N_O in a-InGaZnO4 (cooling rate 3 K/ps) (first coordination shell of the O site before defect formation: Zn 1.96 Å, Ga 2.02 Å, In 2.19 Å, In 2.26 Å) was studied in HSE06 (relaxed in HSE06) (remark: a learned potential made the glass; not checked against measurements, and a related check on crystals missed; one site in one model), where its transition level below conduction band (+1/0) equals 0.76 eV, its transition level below conduction band (0/-1) equals 1.19 eV, its transition level above valence band (+1/-1) equals 1.60 eV, its transition level above valence band (+1/0) equals 1.81 eV and its transition level above valence band (0/-1) equals 1.39 eV.

Slip by 1/2[1-10] on (111) in CdTe (space group No. 216) (shuffle set, n = 2×10²⁰ cm⁻³) was studied in LDA on r2SCAN geometries (remark: not checked against measurements), where its unstable stacking fault energy (relaxed only along the normal) equals 467 mJ/m².

Within rev-vdW-DF2, Mo(C2H5)Br3* → Mo(C2H4)Br3* + H* on Mo(110) (remark: this method missed its lab check) is found to have an activation barrier from the adsorbed reactant of 0.60 eV.

Within DFT-r2SCAN, the (C_Si + O_i) complex in α-quartz SiO2 (charge +1, C1 symmetry, atom: the defect's O, with 1 O as neighbours) is found to have an on-site force constant (stiffest axis, with all other atoms held) of 41.2 eV/Å², an on-site force constant (middle axis, with all other atoms held) of 3.04 eV/Å² and an on-site force constant (softest axis, with all other atoms held) of 1.36 eV/Å².

Within optB88-vdW//r2SCAN+rVV10, the reaction OctSH → C8H17S* + H* (by C-H scission; OctSH = 1-octanethiol) on bare W(110) (1.48 nm² cell) (remark: not checked against measurements) is found to have a reaction energy (from the separated reactants to the adsorbed products) of -2.41 eV.

Within LAK on r2SCAN geometries, an O atom (bonded to 3 Ga; 2.75 Å from the defect) at an O vacancy holding two H (charge +2; as one H on metal and a hydroxyl; the missing O was bonded to 1 Ga and 3 Zn; nearest metals Ga at 1.7 Å, Zn at 2.1 Å, Zn at 2.2 Å, Zn at 2.7 Å and Ga at 3.0 Å) in a-In–Ga–Zn–O with cation ratio In:Ga:Zn = 1:3:2 (remark: such values missed their lab check; a learned potential made the glass; includes a lasting rearrangement of the glass) is found to have a quadrupole coupling C_Q of ¹⁷O of 4.90 MHz.

Randomly placed interstitial C atoms in Ir (space group No. 225) (12.0 defects per 100 lattice sites) was studied in DFT-PBEsol, where its density equals 21.4 g/cm³ and its volume change from the perfect crystal with as many sites (uncertain by 0.5 points or more) equals 6.9 %.

dissociation of adsorbed SiI4 into SiI3* and I* on Si-terminated CoSi2(111) was studied in optB88-vdW//rev-vdW-DF2 (remark: the same calculation in rev-vdW-DF2 missed its lab check), where its activation barrier from the adsorbed reactant equals 0.24 eV and its energy of the transition state relative to the gas-phase reactant equals -0.62 eV.

An O atom (bonded to 3 In; 3.11 Å from the defect) at an O vacancy holding two H (charge 0; as two H on metals; the missing O was bonded to 4 In and 1 Zn; nearest metals Zn at 1.7 Å, In at 2.4 Å, In at 2.6 Å, In at 2.7 Å and In at 2.7 Å) in amorphous In-Zn oxide (In:Zn = 5:1) was studied in LAK on r2SCAN geometries (remark: such values missed their lab check; a learned potential made the glass), where its quadrupole coupling C_Q of ¹⁷O equals 5.40 MHz.

Ge–H bond cleavage in the germanium cluster model Ge(GeH3)2F-H by HF2⁻ in aqueous solution (plus 3 explicit H2O, etchant conc. 1 M, proceeding associatively) was studied in ωB97M-V/SMD//B3LYP-D4 (remark: this method missed its lab check; no saddle was found, so a constrained structure stands in for it), where its Gibbs energy of the first transition state relative to the separated reactants (Ge-F forms, 25 °C) equals 31.9 kJ/mol.

The etch step (*Ge)2(*GeH)Ge(OH) + HCl(g) → (*Ge)2(*GeH)GeCl + H2O(g) (HCl replacing OH) on (OH + H)/Ge(100)-(2×1) (one pair on each dimer, every OH on the same side of the row) (at the Ge that starts bonded to O at 1.80, Ge at 2.44, Ge at 2.45 and Ge at 2.52 Å, whose 1.80 Å bond breaks, 1.28 nm² cell) was studied in r2SCAN+rVV10 (remark: this method missed its lab check on barriers; a higher saddle may lie on the way; the saddle covers only a later part of the step), where its activation barrier (from the start of the path) equals 0.10 eV, its transition-state energy (relative to the separated reactants) equals -0.63 eV and its overall barrier (largest rise from any state to a later one, desorption included) equals 0.63 eV.

the reaction TaCp(CO)4* → TaCp(CO)3* + CO* on Al-terminated Al3Ta(110) was studied in RPBE//rev-vdW-DF2, where its energy of the transition state relative to the gas-phase reactant equals 1.37 eV.

the Si-Ge oxidation reaction of SiH(GeH3)(SiH3)-GeH3 (a molecular model of SiGe) with aqueous peroxyacetic acid (3 additional explicit water molecules, 1 M etchant, single-step oxidation) was studied in ωB97M-V/SMD//B3LYP-D4 (remark: this method missed its lab check), where its Gibbs energy of the reactant complex relative to the separated reactants (25 °C) equals 22.3 kJ/mol, its Gibbs energy of the transition state relative to the separated reactants (Si-O forms, Ge-O forms, Si-Ge breaks, O-O breaks and H transfer, 25 °C) equals 121.9 kJ/mol and its Gibbs energy of the product complex relative to the separated reactants (25 °C) equals -390.3 kJ/mol.

the reaction of Sn(OH)3-NHSn(OH)3 (a model cluster for the oxidized tin nitride surface) with H2O2 in water that breaks the Sn–N bond without O–O cleavage (pathway other than the lowest located, new ligand first coordinates at the metal center, 3 additional waters treated explicitly, 1 molar etchant) was studied in PBE0-D3(BJ)/SMD//B3LYP-D4 (remark: this method missed its lab check; the metal has fewer neighbors than in many solids, so may react far more easily than its film; the metal may hold too few waters; ωB97M-V's barriers on metals are below measured ones; forms with a further bridge, which can be much lower, were left out), where its Gibbs energy barrier at 25 °C (largest rise from the reactants or any minimum reached first) equals 102.0 kJ/mol.

NaCl-type ScAs (r2SCAN-relaxed structure) was studied in r2SCAN + SOC, where its mean Fermi velocity equals 7.09 ×10⁵ m/s.

Within DD-r2SCAN, the (S_Si + H_i) complex in diamond cubic Si (total magnetization (μB): 0 for q = +1, 1 for q = 0) (remark: depends on the cell's size) is found to have a mass-weighted displacement ΔQ between the charge states (+1/0) of 0.60 amu^½ Å and a largest displacement of an atom between the charge states (+1/0) of 0.03 Å.

The etch reaction LiF(s) + HCl(g) → LiCl(g) + HF(g) of bulk LiF (space group Fm-3m) was studied in r2SCAN+rVV10, where its overall reaction energy per atom removed equals 2.63 eV.

Within transition-state theory on rev-vdW-DF2//r2SCAN+rVV10, the reaction O-H* + BuCN → O-(BuCN·H)* (BuCN = pentanenitrile) on a-HfO2 with a surface OH coverage of 6.7 per nm² (1.19 nm² slab cell, gas phase at 10 Pa) (remark: this method missed its lab check on sticking probabilities; one patch of a glass that a learned potential made; the product can fall back, so it assumes a further step that takes 1 s) is found to have a log10 of the net rate per site in s⁻¹, ignoring competing reactions (150 °C) of -7.1, a log10 of the net rate per site in s⁻¹, ignoring competing reactions (250 °C) of -7.3, a log10 of the net rate per site in s⁻¹, ignoring competing reactions (350 °C) of -8.6 and a log10 of the net rate per site in s⁻¹, ignoring competing reactions (450 °C) of -9.6.

BaCeO3 with the perovskite structure (orthorhombic Pnma, fully relaxed, pseudocubic setting with a ≤ b ≤ c) was studied in r2SCAN+rVV10, where its lattice constant a equals 4.386 Å, its lattice constant b equals 4.402 Å, its lattice constant c equals 4.402 Å and its volume per formula unit equals 85.01 Å³.

Within ωB97M-V/C-PCM//B3LYP-D4, the breaking of the In-O bond in a cluster model of In2O3, In(OH)2(H2O)-OIn(OH)2(H2O), on reaction with HCl in the aqueous phase (1 M preassembled etchant plus 3 more explicit water molecules, initial binding of the incoming ligand at the metal, not the lowest channel identified) (remark: this method missed its lab check; the metal has fewer neighbors than in many solids, so may react far more easily than its film; the metal may hold too few waters; ωB97M-V's barriers on metals are below measured ones; forms with a further bridge, which can be much lower, were left out) is found to have a Gibbs energy barrier at 25 °C (largest rise from the reactants or any minimum reached first) of 52.1 kJ/mol.

The model's 2 Ti atoms bonded to three N and one Hf in the electrode in a stack of m-HfO2(001) with TiN(111) top and bottom electrodes was studied in PBEsol on r2SCAN geometries (remark: atoms' shifts narrowly missed their lab check; one small model of the interface), where its mean initial-state Ti 2p binding-energy shift (relative to the mean line inside the electrode) equals -1.06 eV, its lowest initial-state Ti 2p binding-energy shift (relative to the mean line inside the electrode) equals -1.12 eV and its highest initial-state Ti 2p binding-energy shift (relative to the mean line inside the electrode) equals -0.99 eV.

Rh(111) under a methylated silica monolayer that faces it with 2 methyl groups and 2 hydroxyl groups per Si8O12 cell (model low-k dielectric) was studied in RPA (remark: not checked against measurements; an idealized interface; sensitive to the k-points), where its work of adhesion equals 0.164 J/m².

The point defect Al_i in Al4Ca (space group No. 139) was studied in r2SCAN + defect scattering theory (remark: not checked against measurements; less reliable, as a host atom has left its site), where its residual resistivity in the dilute limit (averaged over directions) equals 22.6 μΩ cm per at.%, its residual resistivity in the dilute limit (along a) equals 13.4 μΩ cm per at.% and its residual resistivity in the dilute limit (along c) equals 41.1 μΩ cm per at.%.

The (O_As + Si_Ga) complex in ZB GaAs (charge +2, atom: Ga with 1 O at 1.99 Å and 3 As at 2.45 to 2.56 Å, 2.0 Å from the defect) was studied in r2SCAN ΔSCF (remark: such values missed their lab check, which had only other elements; one k-point can split like atoms by about 0.3 eV), where its initial-state part of the Ga 2p shift (relative to the perfect crystal) equals 0.60 eV and its final-state (screening) part of the Ga 2p shift (relative to the perfect crystal) equals 0.20 eV.

the gas-phase dissociation W(C2H4)(CO)5 → W(C2H4)(CO)4 + CO was studied in B2GP-PLYP-D3(BJ)//ωB97X-D3(BJ) (remark: not checked against measurements), where its bond dissociation energy at 0 K equals 1.69 eV.

Within DFT-r2SCAN, an O atom (bonded to 2 In, 1 Ga and 1 Zn; 2.23 Å from the defect) at an O vacancy holding two H (charge +2; as one H on metal and a hydroxyl; the missing O was bonded to 2 In and 2 Ga; nearest metals Ga at 1.8 Å, Ga at 2.2 Å, In at 2.4 Å, In at 2.5 Å and Zn at 3.5 Å) in amorphous In-Ga-Zn oxide (In:Ga:Zn = 4:2:3) (remark: such values missed their lab check; a learned potential made the glass; the sign means little, as η is near 1) is found to have a quadrupole coupling C_Q of ¹⁷O of -3.00 MHz and a field-gradient asymmetry η of 0.99.

Within HSE06 ΔSCF, a Si atom (bonded to 3 Si at 2.35 to 2.49 Å; 2.0 Å from the defect's centre; 7.8 Å into the Si from the interface) at a Si vacancy (charge 0; 8.8 Å into the Si from the interface) in a stack of SiO2 on Si(001) (model 3) (remark: atoms' shifts narrowly missed their lab check; one small model of the interface; the frozen core made Si's shifts 12% too large in test molecules; not converged with the cell's size) is found to have a core-level Si 2p binding-energy shift (relative to the mean line inside the Si without the defect) of 0.05 eV.

the reaction CH2CO* + O* → CHCO* + OH* on the Rh(111) surface was studied in r2SCAN+rVV10//rev-vdW-DF2 (remark: not checked against measurements; the slab's lower magnetic state isn't used), where its reaction energy (each species adsorbed separately) equals 0.15 eV.

Within rev-vdW-DF2//r2SCAN+rVV10, GaMe3 adsorbed on hydroxylated α-Al2O3(0001), with 15.3 bridging OH per nm² (coverage 0.73 per nm², intact) (remark: not checked against measurements) is found to have an adsorption energy (negative if bound) of -0.99 eV.

the complex formation step C2H8N2 + [Fe(H2O)6]³⁺ ⇌ [Fe(C2H9N2)(OH)(H2O)4]³⁺ + H2O in aqueous medium (ligand, in any protonation state: ethylenediamine) was studied in ωB97M-V/C-PCM//B3LYP-D4 with no outer waters (remark: the same calculation in ωB97M-V/SMD missed its lab check), where its log10 of the binding constant at 25 °C equals 25.7.

the reaction Cu(dmap)2* → Cu(CH3N(CH3)CH2C(CH3)O)(dmap)* + H* on Al-terminated θ-CuAl2(001) (dmap: 1-dimethylamino-2-propoxide) was studied in rev-vdW-DF2 (remark: this method puts whole depositions too far uphill; a bond is so stretched that an adsorbate may be little more than its pieces), where its reaction energy (each species adsorbed separately) equals 0.02 eV.

Within r2SCAN+rVV10, a Si dangling bond (backed by three N) near the interface of Si3N4 on the polar faces of GaN (5.1 Å into the amorphous Si3N4 from interface 2, the N face, (000-1), of GaN against Si3N4, total charge 0, reaction: Si• + HF → Si-F + H) (remark: one path at one site in one model; a higher saddle may be missing; more than one step, with one saddle converged; not checked against measurements) is found to have a reverse barrier of 0.51 eV.